| Formula | System | Theory | Remark | Electromechanical coupling kt² [%] |
|---|---|---|---|---|
| hexagonal wurtzite Al0.83Sc0.17N with compensating cation and N vacancies at sublattice site fractions of 2.08% and 2.08% respectively | relaxed lattice parameters and positions (zero stress), one Al39Sc8N47 SQS, no configurational averaging | r2SCAN+rVV10 | this method missed its lab check | 14.6 |
| wurtzite AlN alloyed with Ca and Si at 25% and 25% of the cation sites, respectively | relaxed lattice parameters and positions (zero stress), one Al24Ca12Si12N48 SQS, no configurational averaging | DFT (LDA) | the same calculation in r2SCAN+rVV10 missed its lab check; functionals disagree widely | 6.8 |
| wurtzite-type GaN with lanthanum substituted on 8.33% of the cation sites | (0001) film, equibiaxial strain -2%, one SQS realization, cell contents Ga44La4N48 | DFT-r2SCAN | not checked against measurements | 0.9 |
| wurtzite AlN with Mg on 8.33% of the cation sites and Zr on 8.33% of the cation sites | stress-free, one quasi-random Al40Mg4Zr4N48 cell | DFT-PBEsol | the same calculation in r2SCAN+rVV10 missed its lab check | 12.1 |
| wurtzite AlN with La on 8.33% of the cation sites, with the dopants confined to every second basal plane | stress-free, Al44La4N48 cell | DFT-PBEsol | the same calculation in r2SCAN+rVV10 missed its lab check | 5.4 |
| wurtzite-type AlN with scandium substituted on 25% of the cation sites | (0001) film, equibiaxial strain +2%, one SQS realization, cell contents Al36Sc12N48 | r2SCAN+rVV10 | this method missed its lab check | 25.9 |
| wurtzite AlN alloyed with Mg and Ti at 8.33% and 8.33% of the cation sites, respectively | (0001) film, equibiaxial strain -2%, one SQS realization, cell contents Al40Mg4Ti4N48 | DFT-r2SCAN | the same calculation in r2SCAN+rVV10 missed its lab check | 5.0 |
| wurtzite AlN alloyed with Be and Hf at 25% and 25% of the cation sites, respectively | relaxed lattice parameters and positions (zero stress), one Al24Be12Hf12N48 SQS, no configurational averaging | r2SCAN+rVV10 | this method missed its lab check | 16.5 |
| Zn/O co-substituted wurtzite Al0.75Sc0.25N (2.08% of cation sites Zn, 2.08% of anion sites O) | relaxed lattice parameters and positions (zero stress), one Al35Sc12ZnN47O SQS, no configurational averaging | DFT-r2SCAN | the same calculation in r2SCAN+rVV10 missed its lab check | 15.0 |
| wurtzite AlN with Zn on 16.7% of the cation sites and Zr on 16.7% of the cation sites | (0001) film at -2% biaxial strain, one quasi-random Al32Zn8Zr8N48 cell | DFT (LDA) | the same calculation in r2SCAN+rVV10 missed its lab check | 7.7 |
| wurtzite-structure AlN | (0001) film, ε_xx = ε_yy = +2% | DFT-PBEsol | the same calculation in r2SCAN+rVV10 missed its lab check | 13.0 |
| wurtzite ZnO with Mg on 75% of the cation sites | stress-free, one quasi-random Mg36Zn12O48 cell | DFT (LDA) | not checked against measurements | 24.1 |
| wurtzite-type GaN with scandium substituted on 16.7% of the cation sites | relaxed lattice parameters and positions (zero stress), one Ga40Sc8N48 SQS, no configurational averaging | DFT-PBEsol | not checked against measurements | 4.0 |
| wurtzite-type Al0.67Sc0.33N with yttrium substituted on 8.33% of the cation sites | (0001) film, equibiaxial strain 0%, one SQS realization, cell contents Al28Sc16Y4N48 | DFT-PBEsol | the same calculation in r2SCAN+rVV10 missed its lab check | 25.4 |
| wurtzite GaN with Be on 12.5% of the cation sites and Hf on 12.5% of the cation sites | stress-free, one quasi-random Ga36Be6Hf6N48 cell | DFT-r2SCAN | not checked against measurements | 7.3 |
| wurtzite-type ZnO with magnesium substituted on 66.7% of the cation sites | (0001) film, equibiaxial strain +2%, one SQS realization, cell contents Mg32Zn16O48 | r2SCAN+rVV10 | not checked against measurements | 43.6 |
| wurtzite GaN with Ca on 25% of the cation sites and Ti on 25% of the cation sites | stress-free, one quasi-random Ga24Ca12Ti12N48 cell | DFT-PBEsol | not checked against measurements | 8.7 |
| wurtzite GaN with Be on 4.17% of the cation sites and Sn on 4.17% of the cation sites | stress-free, one quasi-random Ga44Be2Sn2N48 cell | DFT (LDA) | not checked against measurements | 1.7 |
| wurtzite AlN alloyed with Mg and Si at 16.7% and 16.7% of the cation sites, respectively | (0001) film, equibiaxial strain -2%, one SQS realization, cell contents Al32Mg8Si8N48 | DFT-PBEsol | the same calculation in r2SCAN+rVV10 missed its lab check | 3.9 |
| wurtzite-type GaN with lanthanum substituted on 8.33% of the cation sites | relaxed lattice parameters and positions (zero stress), one Ga44La4N48 SQS, no configurational averaging | r2SCAN+rVV10 | not checked against measurements | 2.2 |
| wurtzite-type AlN with boron substituted on 4.17% of the cation sites | (0001) film, equibiaxial strain -2%, one SQS realization, cell contents Al46B2N48 | DFT (LDA) | the same calculation in r2SCAN+rVV10 missed its lab check | 4.1 |
| wurtzite Al0.75Sc0.25N with 4.17% of the anions replaced by As | relaxed lattice parameters and positions (zero stress), one Al36Sc12N46As2 SQS, no configurational averaging | DFT-PBEsol | the same calculation in r2SCAN+rVV10 missed its lab check | 13.0 |
| wurtzite Al0.67Sc0.33N with Hf on 12.5% of the cation sites and compensating vacancies on 4.17% of the cation sites | stress-free, one quasi-random Al24Sc16Hf6N48 cell | DFT-r2SCAN | the same calculation in r2SCAN+rVV10 missed its lab check; functionals disagree widely | 27.4 |
| wurtzite AlN alloyed with Be and Sn at 16.7% and 16.7% of the cation sites, respectively | relaxed lattice parameters and positions (zero stress), one Al32Be8Sn8N48 SQS, no configurational averaging | DFT-PBEsol | the same calculation in r2SCAN+rVV10 missed its lab check | 6.1 |
| wurtzite-type GaN with lutetium substituted on 8.33% of the cation sites | (0001) film, equibiaxial strain -2%, one SQS realization, cell contents Ga44Lu4N48 | r2SCAN+rVV10 | not checked against measurements | 1.2 |
| wurtzite-type AlN with lutetium substituted on 33.3% of the cation sites | (0001) film, equibiaxial strain -1%, one SQS realization, cell contents Al32Lu16N48 | DFT (LDA) | the same calculation in r2SCAN+rVV10 missed its lab check | 14.0 |
| wurtzite-type GaN with scandium substituted on 25% of the cation sites | (0001) film, equibiaxial strain +2%, one SQS realization, cell contents Ga36Sc12N48 | DFT-PBEsol | not checked against measurements | 13.5 |
| wurtzite AlN alloyed with Zn and Sn at 12.5% and 12.5% of the cation sites, respectively | relaxed lattice parameters and positions (zero stress), one Al36Zn6Sn6N48 SQS, no configurational averaging | DFT-r2SCAN | the same calculation in r2SCAN+rVV10 missed its lab check | 5.7 |
| wurtzite AlN with Gd on 16.7% of the cation sites | (0001) film at +1% biaxial strain, one quasi-random Al40Gd8N48 cell | DFT-PBEsol | the same calculation in r2SCAN+rVV10 missed its lab check | 11.4 |
| wurtzite-type Al0.83Sc0.17N with gadolinium substituted on 2.08% of the cation sites | relaxed lattice parameters and positions (zero stress), one Al39Sc8GdN48 SQS, no configurational averaging | r2SCAN+rVV10 | this method missed its lab check | 11.9 |
| wurtzite AlN:Hf with 6.25% cation-site substitution and 2.08% of cation sites vacant for charge compensation | (0001) film, equibiaxial strain +1%, one SQS realization, cell contents Al44Hf3N48 | DFT (LDA) | the same calculation in r2SCAN+rVV10 missed its lab check | 14.7 |
| wurtzite AlN with Yb on 16.7% of the cation sites | stress-free, one quasi-random Al40Yb8N48 cell | DFT-HSE06 | the same calculation in r2SCAN+rVV10 missed its lab check | 11.4 |